Simulation summary

Within PBE0@PBE, CuPt-ordered Ga<sub>2</sub>PAs (11-20) in R3m (5.9 Å film) is found to have an ionisation energy of 5.9 eV.
Within DFT-LDA, a thin film exposing the (110) face of MgSiN<sub>2</sub> (about 10 Å thick (on the ordered crystal's own axes), with Ge for the outermost Mg) is found to have a computed electronic band gap of 2.1 eV.
Within DFT (PBE), the neutral point defect H<sub>i</sub> in tetragonal MgZnO<sub>2</sub> in P-4m2 (32-atom cell) is found to have a computed widest gap in the density of states around E<sub>F</sub> of 1.914 eV and a computed electronic gap between occupied and empty levels of 0.000 eV. Experimentally, Mg0.5Zn0.5O (alloy) has a band gap of 4.5 eV (film, metastable solid solution).
The point defect I<sub>Se</sub> in hexagonal In<sub>2</sub>SeS in P-6m2 (1 in 8) was studied in PBE+D3(BJ) (remark: doubtful: the moment doesn't fit the electron count, so bands are partly filled on this k-mesh), where its cell spin magnetic moment equals 0.776 μB and its largest on-site spin moment equals 0.061 μB.
Within AM05, trigonal CaAl<sub>2</sub>Si<sub>2</sub> in P-3m1 is found to have a N(E) within ~0.4 eV of E<sub>F</sub> of 0.149 states/eV per atom.
Within DFT (PBEsol), the point defect S<sub>N</sub> in rhombohedral Ga<sub>2</sub>NAs in R3m (25% S) is found to have a N(E) within ~0.4 eV of E<sub>F</sub> of 0.179 states/eV per atom.
A neutral O vacancy in ferroelectric LiTaO3 in R3c (40-atom cell, from the pure elements) was studied in DFT (PBE) (remark: doubtful: it includes the strain energy of another functional's geometry), where its defect formation energy equals 6.6 eV.
The point defect Hg<sub>Al</sub> (11-fold site) in trigonal Cu<sub>2</sub>Al<sub>3</sub> in P-3m1 (under +1.6% of biaxial strain in the (0001) plane, 1 in 27) was studied in optB86b-vdW (remark: doubtful: it includes the strain energy of another functional's geometry), where its substitution energy E<sub>sub</sub> equals 0.4 eV.
The (100) surface of BaFe2P2 in I4/mmm (7.6 Å film) was studied in DFT-LDA (remark: doubtful), where its N(E) within ~0.2 eV of E<sub>F</sub> equals 1.249 states/eV per atom.
trigonal InGaP<sub>2</sub> (11-20) in P3m1 (6.0 Å film) was studied in r2SCAN meta-GGA, where its ionisation energy equals 5.7 eV.
Within DFT (PBE), trigonal Cd<sub>4</sub>MgHg<sub>3</sub>S<sub>4</sub>Se<sub>4</sub> in P3m1 (remark: doubtful: it includes the strain energy of another functional's geometry) is found to have a ΔE<sub>mix</sub> vs. P3m1 CdMgSSe and P3m1 CdHgSSe of 3.419 meV atom⁻¹.
hexagonal Sc<sub>4</sub>InGa in P-6m2 was studied in DFT (PBE), where its formation energy per atom equals -0.4 eV atom⁻¹.
The point defect F<sub>O</sub> in monoclinic NaCuO<sub>2</sub> in C2/m (16.7% F) was studied in HSE06 hybrid DFT, where its computed widest gap in the density of states around E<sub>F</sub> equals 1.066 eV, its computed electronic gap between occupied and empty levels equals 0.341 eV, its cell spin magnetic moment equals 1 μB and its largest on-site spin moment equals 0.482 μB.
Within PBE+D3(BJ), an atomically thin sheet of monoclinic TaMoS<sub>4</sub> in Cm (1 layer) is found to have a formation energy per atom of -1.0 eV atom⁻¹.
orthorhombic FeAlF<sub>5</sub> (100) in Immm (3.6 Å film) was studied in vdW-DF-C09, where its electron affinity χ equals 5.0 eV.
Within DFT-LDA, hexagonal InAlO<sub>3</sub> (10-10) in P6<sub>3</sub>/mmc (5.6 Å film) is found to have an electron affinity χ of 4.9 eV.